Pt5PdGe3 (Amm2) by DFT-r2SCAN -> mean distance from Pd to its 10 nearest neighbours 2.813 Å
PtPd5Ge3 (Amm2) by DFT-r2SCAN -> mean distance from Pd to its 10 nearest neighbours 2.771 Å